{"compound": "Li₄FeNbTe₂O₁₂", "space_group": "P1, triclinic", "method": "r2SCAN+U shifted to the HSE06 gap", "lowest photon energy with direct absorption coefficient α_dir ≥ 1 μm⁻¹ [eV]": 3.83, "calculated E_onset − E_g [eV]": 0.44, "lowest photon energy with direct absorption coefficient α_dir ≥ 10 μm⁻¹ [eV]": 4.33, "coefficient of direct absorption for 589 nm light [per μm]": 0.00, "maximum theoretical PV efficiency for a 0.5-micrometer-thick absorber (direct absorption only) [%]": 0.4}
{"compound": "BaPdNpO6", "space_group": "P-31c", "method": "r2SCAN shifted to the HSE06 gap", "lowest photon energy with direct absorption coefficient α_dir ≥ 1 μm⁻¹ [eV]": 2.92, "calculated E_onset − E_g [eV]": 0.05, "lowest photon energy with direct absorption coefficient α_dir ≥ 10 μm⁻¹ [eV]": 3.95, "coefficient of direct absorption for 589 nm light [per μm]": 0.00, "maximum theoretical PV efficiency for a 0.5-micrometer-thick absorber (direct absorption only) [%]": 5.4}
{"compound": "Rb₂ScInO₄", "space_group": "P3̄m1, trigonal", "method": "r2SCAN shifted to the HSE06 gap", "lowest photon energy with direct absorption coefficient α_dir ≥ 1 μm⁻¹ [eV]": 4.35, "calculated E_onset − E_g [eV]": 0.14, "lowest photon energy with direct absorption coefficient α_dir ≥ 10 μm⁻¹ [eV]": 5.09, "coefficient of direct absorption for 589 nm light [per μm]": 0.00, "maximum theoretical PV efficiency for a 0.5-micrometer-thick absorber (direct absorption only) [%]": 0.0}
{"compound": "Ca₃Rh₂(SeO₃)₆", "space_group": "R3̄c, rhombohedral", "method": "r2SCAN shifted to the HSE06 gap", "lowest photon energy with direct absorption coefficient α_dir ≥ 1 μm⁻¹ [eV]": 3.65, "calculated E_onset − E_g [eV]": 0.02, "lowest photon energy with direct absorption coefficient α_dir ≥ 10 μm⁻¹ [eV]": 3.97, "coefficient of direct absorption for 589 nm light [per μm]": 0.00, "maximum theoretical PV efficiency for a 0.5-micrometer-thick absorber (direct absorption only) [%]": 0.7}
{"compound": "Ba2CrF6", "space_group": "Cmce", "method": "r2SCAN+U shifted to the HSE06 gap", "lowest photon energy with direct absorption coefficient α_dir ≥ 1 μm⁻¹ [eV]": 4.18, "calculated E_onset − E_g [eV]": 0.08, "lowest photon energy with direct absorption coefficient α_dir ≥ 10 μm⁻¹ [eV]": 4.23, "coefficient of direct absorption for 589 nm light [per μm]": 0.00, "maximum theoretical PV efficiency for a 0.5-micrometer-thick absorber (direct absorption only) [%]": 0.0}
{"compound": "ZnPtO₃", "space_group": "R3̄, rhombohedral", "method": "r2SCAN shifted to the HSE06 gap", "lowest photon energy with direct absorption coefficient α_dir ≥ 1 μm⁻¹ [eV]": 3.50, "calculated E_onset − E_g [eV]": 0.19, "lowest photon energy with direct absorption coefficient α_dir ≥ 10 μm⁻¹ [eV]": 3.73, "coefficient of direct absorption for 589 nm light [per μm]": 0.00, "maximum theoretical PV efficiency for a 0.5-micrometer-thick absorber (direct absorption only) [%]": 1.2}
{"compound": "Sr₃BiV₃O₁₂", "space_group": "C2/m, monoclinic", "method": "r2SCAN shifted to the HSE06 gap", "lowest photon energy with direct absorption coefficient α_dir ≥ 1 μm⁻¹ [eV]": 4.46, "calculated E_onset − E_g [eV]": 0.08, "lowest photon energy with direct absorption coefficient α_dir ≥ 10 μm⁻¹ [eV]": 4.56, "coefficient of direct absorption for 589 nm light [per μm]": 0.00, "maximum theoretical PV efficiency for a 0.5-micrometer-thick absorber (direct absorption only) [%]": 0.0}
{"compound": "AsOF", "space_group": "P2₁/c, monoclinic", "method": "r2SCAN+rVV10 shifted to the HSE06 gap", "lowest photon energy with direct absorption coefficient α_dir ≥ 1 μm⁻¹ [eV]": 5.42, "calculated E_onset − E_g [eV]": 0.02, "lowest photon energy with direct absorption coefficient α_dir ≥ 10 μm⁻¹ [eV]": 5.91, "coefficient of direct absorption for 589 nm light [per μm]": 0.00, "maximum theoretical PV efficiency for a 0.5-micrometer-thick absorber (direct absorption only) [%]": 0.0}
{"compound": "Mg₂SnTa₂O₈", "space_group": "C2/c, monoclinic", "method": "r2SCAN shifted to the HSE06 gap", "lowest photon energy with direct absorption coefficient α_dir ≥ 1 μm⁻¹ [eV]": 4.12, "calculated E_onset − E_g [eV]": 0.13, "lowest photon energy with direct absorption coefficient α_dir ≥ 10 μm⁻¹ [eV]": 4.19, "coefficient of direct absorption for 589 nm light [per μm]": 0.00, "maximum theoretical PV efficiency for a 0.5-micrometer-thick absorber (direct absorption only) [%]": 0.0}
{"compound": "ordered Mg₀.₅Cd₂.₅PCl₃", "space_group": "P3̄m1, trigonal", "method": "r2SCAN+rVV10 shifted to the HSE06 gap", "lowest photon energy with direct absorption coefficient α_dir ≥ 1 μm⁻¹ [eV]": 3.39, "calculated E_onset − E_g [eV]": 0.16, "lowest photon energy with direct absorption coefficient α_dir ≥ 10 μm⁻¹ [eV]": 4.35, "coefficient of direct absorption for 589 nm light [per μm]": 0.00, "maximum theoretical PV efficiency for a 0.5-micrometer-thick absorber (direct absorption only) [%]": 1.6}
{"compound": "K₄TlF₅", "space_group": "I4/m, tetragonal", "method": "r2SCAN shifted to the HSE06 gap", "lowest photon energy with direct absorption coefficient α_dir ≥ 1 μm⁻¹ [eV]": 5.73, "calculated E_onset − E_g [eV]": 0.10, "lowest photon energy with direct absorption coefficient α_dir ≥ 10 μm⁻¹ [eV]": 5.73, "coefficient of direct absorption for 589 nm light [per μm]": 0.00, "maximum theoretical PV efficiency for a 0.5-micrometer-thick absorber (direct absorption only) [%]": 0.0}
{"compound": "Ac2H4Te", "space_group": "R-3m", "method": "r2SCAN shifted to the HSE06 gap", "lowest photon energy with direct absorption coefficient α_dir ≥ 1 μm⁻¹ [eV]": 3.42, "calculated E_onset − E_g [eV]": 0.33, "lowest photon energy with direct absorption coefficient α_dir ≥ 10 μm⁻¹ [eV]": 3.49, "coefficient of direct absorption for 589 nm light [per μm]": 0.00, "maximum theoretical PV efficiency for a 0.5-micrometer-thick absorber (direct absorption only) [%]": 1.4}